Simulation summary

r2SCAN+rVV10 gives the tetragonal (P42/nmc) phase of HfO2 doped with Sr on 3.12% of cation sites, with 1.56% of the O sites vacant for charge compensation (clamped to the polar phase's (111) plane at -3% biaxial strain, in its own lowest orientation, one quasi-random Hf31SrO63 cell) (remark: the tetragonal cell is distorted, and is tetragonal only on average) an effective coordination number (ECN) of Sr of 6.6, a mean bond length at Sr sites of 2.434 Å, an effective coordination number (ECN) of Hf of 6.4, a mean bond length at Hf sites of 2.118 Å, an effective coordination number (ECN) of O of 3.3 and a mean bond length at O sites of 2.124 Å. r2SCAN+rVV10 predicts that the tetragonal (P42/nmc) phase of Hf0.5Zr0.5O2 doped with Sr on 6.25% of cation sites, with 3.12% of the O sites vacant for charge compensation (clamped to the polar phase's (111) plane at -2% biaxial strain, in its own lowest orientation, one quasi-random Hf15Zr15Sr2O62 cell) (remark: the tetragonal cell is distorted, and is tetragonal only on average) has an effective coordination number (ECN) of Sr of 6.8, a mean bond length at Sr sites of 2.468 Å, an effective coordination number (ECN) of Hf of 6.5, a mean bond length at Hf sites of 2.117 Å, an effective coordination number (ECN) of Zr of 6.7 and a mean bond length at Zr sites of 2.148 Å. r2SCAN+rVV10 predicts that Sr-doped m-HfO2 (P21/c), 6.25 cat% Sr, with 3.12% compensating O vacancies (clamped to the polar phase's (001) plane at 0% biaxial strain, in its own lowest orientation, one quasi-random Hf30Sr2O62 cell) has an effective coordination number (ECN) of Sr of 5.8, a mean bond length at Sr sites of 2.396 Å, an effective coordination number (ECN) of Hf of 6.5, a mean bond length at Hf sites of 2.118 Å, an effective coordination number (ECN) of O of 3.3 and a mean bond length at O sites of 2.123 Å. r2SCAN+rVV10 gives Sr-site-substituted SrTiO3 in the perovskite structure (3 Ba per 4 f.u.) (lowest arrangement found, (111) film clamped to the lattice of SrRuO3, space group Pm) (remark: not checked against measurements; for one orientation of the dopants) an ECN of Sr of 11.8, a maximum deviation of strontium from its ideal crystallographic position of 0.10 Å, an average distance from Ti to its bonded neighbors of 1.953 Å, a shortest bond distance involving titanium of 1.878 Å, an ECN of Ti of 5.6 and a maximum deviation of titanium from its ideal crystallographic position of 0.14 Å. r2SCAN+rVV10 predicts that Sr-doped m-Hf0.5Zr0.5O2 (P21/c), 3.12 cat% Sr, with 1.56% compensating O vacancies (clamped to the polar phase's (001) plane at +2% biaxial strain, in its own lowest orientation, one quasi-random Zr16Hf15SrO63 cell) has an effective coordination number (ECN) of Sr of 5.7, a mean bond length at Sr sites of 2.391 Å, an effective coordination number (ECN) of Hf of 6.6, a mean bond length at Hf sites of 2.121 Å, an effective coordination number (ECN) of Zr of 6.6 and a mean bond length at Zr sites of 2.137 Å. r2SCAN+rVV10 predicts that the 8-formula-unit SrTiO3 perovskite supercell with 2 La substituted for Sr and 2 Sc for Ti (one quasi-random cell, stress-free, space group Cc) (remark: not checked against measurements) has an ECN of Sr of 10.1, a maximum deviation of strontium from its ideal crystallographic position of 0.11 Å, an average distance from Ti to its bonded neighbors of 1.948 Å, a shortest bond distance involving titanium of 1.885 Å, an ECN of Ti of 5.7 and a maximum deviation of titanium from its ideal crystallographic position of 0.13 Å. r2SCAN+rVV10 predicts that perovskite SrTiO3 with 1 Ba for Sr in 4 formula units ((001) film at +3% biaxial strain, space group Pmm2) (remark: not checked against measurements; for one orientation of the dopants; its symmetry isn't settled) has an ECN of Sr of 11.4, a maximum deviation of strontium from its ideal crystallographic position of 0.19 Å, an average distance from Ti to its bonded neighbors of 1.929 Å, a shortest bond distance involving titanium of 1.853 Å, an ECN of Ti of 5 and a maximum deviation of titanium from its ideal crystallographic position of 0.22 Å. r2SCAN+rVV10 predicts that the tetragonal (P42/nmc) phase of ZrO2 doped with Sr on 9.38% of cation sites, with 4.69% of the O sites vacant for charge compensation (stress-free, one quasi-random Zr29Sr3O61 cell) (remark: the tetragonal cell is distorted, and is tetragonal only on average; nearer to cubic than to tetragonal) has an effective coordination number (ECN) of Sr of 7.0, a mean bond length at Sr sites of 2.478 Å, an effective coordination number (ECN) of Zr of 6.7, a mean bond length at Zr sites of 2.151 Å, an effective coordination number (ECN) of O of 3.4 and a mean bond length at O sites of 2.162 Å. r2SCAN+rVV10 gives Pca2₁ ZrO2 with 3.12% Sr on cation sites, compensated by vacancies on 1.56% of O sites (clamped to the polar phase's (001) plane at +3% biaxial strain, in its own lowest orientation, one quasi-random Zr31SrO63 cell) an effective coordination number (ECN) of Sr of 6.2, a mean bond length at Sr sites of 2.465 Å, an effective coordination number (ECN) of Zr of 6.4, a mean bond length at Zr sites of 2.150 Å, an effective coordination number (ECN) of O of 3.2 and a mean bond length at O sites of 2.152 Å. r2SCAN+rVV10 gives a perovskite (SrTiO3)_8 cell with La occupying 2 of the Sr positions and 1 more left vacant (lowest arrangement found, stress-free, space group P-4m2) (remark: not checked against measurements) an ECN of Sr of 11.4, a maximum deviation of strontium from its ideal crystallographic position of 0.04 Å, an average distance from Ti to its bonded neighbors of 1.948 Å, a shortest bond distance involving titanium of 1.905 Å, an ECN of Ti of 5.9 and a maximum deviation of titanium from its ideal crystallographic position of 0.06 Å.